DFT results

Within optB86b-vdW, NaAgC2 (P4/mmm) is found to have a bulk modulus K of 42 GPa.